zinc-blende AlP (F-43m), Mo on Al's site by r2SCAN with HSE06 band edges (remark: a charge may not be stable) → lowest stable net charge -1 e
bare Ru(0001), surface Ru atom (bonded to H and 9 Ru; level with the adsorbate-free surface's top heavy atom; one of 2 alike) beside reacted SiHCl3 (split into Cl2Si (on Ru), H (on Ru) and Cl (on Ru)), coverage 0.99 per nm² by RPBE ΔSCF on r2SCAN+rVV10 geometries (remark: its lab check passed, but had no case like this; other products may be lower) → Ru 3d5/2 core-level binding energy relative to EF (calibrated against one experimental peak) 279.61 eV, Ru 3d5/2 core-level shift with respect to the substrate line -0.39 eV
N(CH3)2-covered Si-terminated C49-TiSi2(021) surface (cell axes a < c < b), 1.36 nm² surface supercell by rev-vdW-DF2 → surface work function at 2.9 adsorbates/nm² 3.69 eV, average net Bader charge on each adsorbate at 2.9 nm^-2 -0.75 e, surface work function at 3.7 adsorbates/nm² 3.50 eV, average net Bader charge on each adsorbate at 3.7 nm^-2 -0.76 e, surface work function at 4.4 adsorbates/nm² 3.46 eV, average net Bader charge on each adsorbate at 4.4 nm^-2 -0.76 e
F on O's site in amorphous In-Ga-Zn oxide (In:Ga:Zn = 4:2:3), mean over sites by DD-PBE0 (remark: a learned potential made the glass; not checked against measurements; some of its traps are shallow in r2SCAN, and may ionise in a larger cell) → (-/+) CTL below the CBM -0.42 eV
clean β-Si3N4(0001) surface, band of the N-C stretch of CH3 bonded to N (mixed with the C-C stretch of CH3 bonded to C; skeletal bend at Si bonded to four N; the lower in wavenumber of 2 such; one mode per cell) at the reacting site after the step Hf(NEtMe)4 → Hf(NEtMe)3* + NEtMe*, 1.5 nm² supercell by rev-vdW-DF2 (remark: not checked against measurements; the product may have lower forms) → IR band intensity per simulation cell (electric field along the surface normal) 0.1 km/mol
diamond-cubic germanium, substitutional Cr atom by DD-RSH-CAM (remark: a charge may not be stable; a further charge may be stable; this method missed its lab check) → lowest stable net charge -2 e
gaseous AlMe2Et, name: ethyldimethylaluminium by r2SCAN-D4//ωB97X-D3(BJ) → AIE 8.07 eV
P adatom on Si-terminated Mo3Si(110) by rev-vdW-DF2 (remark: this method missed its lab check) → formation energy ΔEf with respect to gaseous PH3 and H2 -1.32 eV
V_O at the 180° (010) DW in polar o-phase Hf0.5Zr0.5O2 (Pca2_1), with the tetragonal pattern reversed and the polar layers in register, which is locally Pbca, cations ordered in planes that alternate along c, at +1% biaxial strain across the polar axis, charge 0, defect at (0.25, 0.75, 0.25) of the non-polar parent's cell, 3-fold O site, one defect per 53 Å² of wall, wall moving with oxygen crossing the cation plane by PBEsol on r2SCAN+rVV10 geometries (remark: not checked against measurements) → activation energy of the single wall step that crosses the defect, taken in the easier direction 0.705 eV, barrier to the wall stepping through the defect in the less favourable direction 0.760 eV, largest overall uphill energy for the domain wall to get past the defect, easier of the two directions 0.789 eV, overall activation energy for the domain wall to cross the defect, harder direction 0.804 eV, clean-wall barrier for an equal wall area 0.762 eV
one Ir ad-atom on Ir(111) covered by 1.0 ML of pseudomorphic Ru by transition-state theory on PBEsol with r2SCAN+rVV10's prefactor (remark: not checked against measurements; the added element's arrangement is assumed) → single-path hopping rate in the most favourable direction at 25 °C 380 s⁻¹, single-path hopping rate in the most favourable direction at 100 °C 36000 s⁻¹, single-path hopping rate in the most favourable direction at 250 °C 6.5e+06 s⁻¹, single-path hopping rate in the most favourable direction at 400 °C 1.2e+08 s⁻¹
monoclinic InGaZnO4 (indium gallium zinc oxide) (P2/m, monoclinic), interstitial F atom, cation-ordered structure, total magnetic moment 3 μB for q = +2 and 2 μB for q = +1, metastable configuration at q = +1 by HISS + one-dimensional multiphonon theory with HSE06 coupling (remark: the same atoms are lower as another defect; such values missed their lab check badly, and real capture can be far faster) → hole capture cross-section σp at room temperature via direct multiphonon emission, defect charge q = +1 before capture 3.8e-20 cm²
SiO2(101) (α-cristobalite, 4.9 F/nm²), etch step (*O)SiF3 + HF(g) + H2O(g) → *OH + H2O(g) + SiF4(g) (HF breaking the last Si-O back bond, with H2O as the proton's relay; once the site has reacted with 2 HF), 1.63 nm² supercell by r2SCAN+rVV10 → ZPE correction to the coadsorption energy of both molecules before reaction 0.19 eV, zero-point vibrational energy (ZPVE) correction to the reaction energy, with reactants and products at infinite separation 0.07 eV
isolated neutral Xe–Ir diatomic system, lowest electronic state identified by scalar-relativistic r2SCAN → HOMO energy at 0.9 Å -1.87 eV, HOMO energy at 1 Å -2.61 eV, HOMO energy at 1.1 Å -4.46 eV, HOMO energy at 1.2 Å -5.79 eV, HOMO energy at 1.3 Å -5.22 eV, HOMO energy at 1.4 Å -5.00 eV
orthorhombic tungsten nickel boride (W2NiB2) (Immm, orthorhombic), r2SCAN-relaxed structure, a < b < c by PBEsol + Boltzmann transport with a constant mean free path (remark: the same calculation in r2SCAN missed its lab check) → low-field ordinary Hall constant at 295 K for a field applied along the a direction (positive if hole-like) 6.95 ×10⁻¹⁰ m³/C, ordinary RH at 295 K (H ∥ b, low-field limit, negative if electron-like) -4.70 ×10⁻¹⁰ m³/C, 295 K low-field ordinary Hall coefficient (B along c, electrons negative, holes positive) 4.27 ×10⁻¹⁰ m³/C, ordinary Hall coefficient R0 in the weak-field limit at 295 K, averaged over directions (negative for electron-like carriers) 2.17 ×10⁻¹⁰ m³/C
isolated neutral He–V diatomic system, lowest-energy state found, classical scattering from the repulsive branch, as a function of c.m. collision energy by scalar-relativistic Hartree-Fock (remark: not checked against measurements) → σm at 100 eV 1.25 Å², σm at 300 eV 0.576 Å², σm at 1000 eV 0.218 Å², σm at 3000 eV 0.0700 Å²
aqueous cleavage of the Ge-H bond of GeH(GeH3)2-H (a cluster model of germanium) by water (helped by NH3), 3 additional explicit water molecules, 1 M etchant, direct pathway without adduct formation by r2SCAN-D4/SMD//B3LYP-D4 (remark: this method missed its lab check; the change with temperature is unreliable; ωB97M-V's barriers for Ge and SiGe are far above those from measured etch rates) → base-10 logarithm of the per-bond Eyring rate in s⁻¹ at 80 °C and an etchant concentration of 1 mol L⁻¹ -7.5
HCl adsorbate on the silicon-terminated (112) face of tetragonal-phase WSi2 by rev-vdW-DF2 → adsorption zero-point energy difference, adsorbed minus free state 0.02 eV, Bader charge on the adsorbate (net) -0.08 e, ΔΦ_ads at an area of 1.24 nm² per adsorbate 0.26 eV, ω_max of the adsorbate (harmonic) 2506 cm-1
Ti(NMe2)4 adsorbed on Si(100)-(2×1), with one NH2 and one H on each dimer, and every NH2 on the same side of the row, molecular adsorbate, areal density 0.85 nm⁻² by r2SCAN+rVV10 → surface distortion energy 0.06 eV, adsorbate distortion energy 0.08 eV, interaction energy of the deformed adsorbate and surface -0.81 eV, nonlocal vdW term of the adsorption energy -0.52 eV
gas-phase reaction Fe(dmae)2 → Fe(dmae) + dmae, dmae: 2-dimethylaminoethoxo by a collision-limit estimate on PBE0-D3(BJ) (remark: not checked against measurements; the functionals disagree widely; a ground state's spin is unsure) → log10 of an upper bound on the high-pressure rate constant in s⁻¹ at 200 °C -26.3, log10 of an upper bound on the high-pressure rate constant in s⁻¹ at 300 °C -18.0, log10 of an upper bound on the high-pressure rate constant in s⁻¹ at 400 °C -12.2
vacuum-separated HfO2 (100) slab containing 6 cation planes and constructed from the non-centrosymmetric orthorhombic structure (space group Pca2_1), polarization along c, HF adsorbed on both sides, 2 per side per 25 Å² surface cell by HSE06 on r2SCAN+rVV10 geometries (remark: not checked against measurements; sensitive to the arrangement of H; the k-mesh can miss a band edge) → E_vac − E_VBM averaged over both surfaces 8.52 eV, electron affinity χ (two-surface average) 2.31 eV, theoretical band gap (counting any surface states) 6.20 eV
the reaction Mo(OH)F4* → MoOF4* + H* on Mo(110) by harmonic transition-state theory on rev-vdW-DF2 (remark: this method missed its lab check on barriers) → log₁₀ of the forward rate constant kf (s⁻¹) at 200 °C 5.8, log₁₀ of the forward rate constant kf (s⁻¹) at 300 °C 7.2, log₁₀ of the forward rate constant kf (s⁻¹) at 400 °C 8.2, log10 kb (s⁻¹ per site, unit coverages) at 300 °C -0.2
reaction Rh(acac)3* + H* → Rh(acac)2* + Hacac* on Al/Rh-terminated RhAl(110), Hacac: acetylacetone (enol), acac: acetylacetonate by rev-vdW-DF2 (remark: this method missed its lab check; a lower path, on which other bonds change too, may exist; only an estimate, as no saddle converged) → E_act vs. separately adsorbed reactants 0.87 eV
dissociative attachment of a free electron to InH3(C2H4) (gas phase, products InH2(C2H4)⁻ and H) by CCSD(T)//ωB97X-D3(BJ) (remark: not checked against measurements) → thermochemical threshold at 0 K 1.85 eV
pristine TiN(100), reaction WF6 → WF6* (between the inhibitors) at a full inhibitor layer of aniline (bound by aniline → C6H6N* + ½ H2; 4.5 per nm²), less one molecule per cell,, 10 Pa gas pressure, 1.78 nm² cell by transition-state theory on r2SCAN+rVV10 (remark: not checked against measurements; from a constrained structure, not a true saddle; the adsorbed precursor is ionized, so this holds only at about one per cell; the top may be a constrained point on the way into the layer; with estimated vibrations) → log₁₀ of the Arrhenius prefactor for the surface reaction starting from the adsorbed state, in s⁻¹, at 400 °C 12.2, decadic logarithm of the rate coefficient in s⁻¹ for reaction out of the adsorbed state at 400 °C 10.2
rs-Ga0.75Sc0.25N with 8.33 cation% Al, stress-free, Ga32Sc12Al4N48 SQS supercell, one configuration by LDA → lattice constant a 4.241 Å
hexagonal magnesium nickel boride (MgNi3B2) (P6_422, hexagonal), r2SCAN-optimized geometry by r2SCAN + Boltzmann transport with a constant mean free path (remark: this method missed its lab check; so anisotropic that a polycrystal's value can lie far from the mean) → low-field ordinary Hall constant at 295 K for a field applied along the a direction (positive if hole-like) 22.0 ×10⁻¹⁰ m³/C, 295 K low-field ordinary Hall coefficient (B along c, electrons negative, holes positive) -7.06 ×10⁻¹⁰ m³/C, ordinary Hall coefficient R0 in the weak-field limit at 295 K, averaged over directions (negative for electron-like carriers) 12.3 ×10⁻¹⁰ m³/C
tetragonal NbP (niobium monophosphide) (I4_1md, tetragonal), isolated [100] nanowire with a diameter of 0.78 nm, made, modeled as a periodic Nb5P5 cell of 10 atoms by PBEsol on rescaled r2SCAN geometries → DOS at EF 0.441 states/(eV atom)
the aqueous cleavage of the Si-O bond of Si(OSiH3)2(OH)-OSiH3 (a cluster model of SiO2) by HF, 3 further explicit waters, etchant at 1 mol/L, associative path by r2SCAN-D4/SMD//B3LYP-D4 (remark: this method missed its lab check) → largest free energy barrier at 25 °C measured from the reactants or any preceding minimum 52.1 kJ mol⁻¹, base-10 logarithm of the per-bond Eyring rate in s⁻¹ at 25 °C and an etchant concentration of 1 mol L⁻¹ 3.7
organosilicate glass (SiCOH) with CH2 as a quarter of its bridges (modelled as Si32C16O48H32), one HF molecule, at one cell's bottleneck, in a ring of 7 Si and 7 O atoms, centred 2.42 Å from the nearest atom of the undisturbed glass, closest contact H to O 1.59 Å, at the transition state by r2SCAN+rVV10 (remark: the glass is a bond-switching model) → ω_harm of the guest (highest mode, fixed host) 3480 cm-1, 2nd highest harmonic vibrational wavenumber of the guest in the rigid glass 810 cm-1, 3rd largest harmonic wavenumber of the guest species with the host immobilized 660 cm-1, harmonic wavenumber ν̃ of the 4th highest guest mode in a rigid glass matrix 250 cm-1, harmonic wavenumber ν̃ of the 5th highest guest mode in a rigid glass matrix 180 cm-1
rutile TiO2 (P42/mnm), Al on Ti's site next to a vacancy of O, charge +2, spin 1/2, about C1 symmetry, nucleus: O with 2 Ti at 1.86 to 2.12 Å and 1 Al at 1.89 Å, 2.58 Å from the atom with the most spin by DD-PBE0 on HSE06 geometries (remark: the sign means little, as η is near 1) → ¹⁷O CQ -1.91 MHz
the gas-phase reaction SnH3(NMe2) → SnH2 + HNMe2 by transition-state theory on ωB97M(2)//PBE0-D3(BJ) (remark: not checked against measurements) → log10 of the first-order rate coefficient at the high-pressure limit, in s⁻¹, at 200 °C -7.7, log10 of the first-order rate coefficient at the high-pressure limit, in s⁻¹, at 300 °C -4.1, log10 of the first-order rate coefficient at the high-pressure limit, in s⁻¹, at 400 °C -1.5
amorphous In-Ga-Zn-O (In:Ga:Zn = 5:1:3), In atom (bonded to 6 O at 2.14 to 2.27 Å), quenched structure 4, no defects by r²SCAN (remark: such values missed their lab check, which had only other elements; a learned potential made the glass) → C_Q(¹¹⁵In) 65 MHz, quadrupolar asymmetry 0.51